Simulation summary

GGA-PBEsol predicts that a substitutional carbon atom in Ge (uncharged) (remark: the host's gap nearly or wholly closes in this functional; sensitive to a small gap between the defect's levels) has a force constant k of the C–Ge stretch (4 nearest Ge atoms) of 4.7 eV/Å².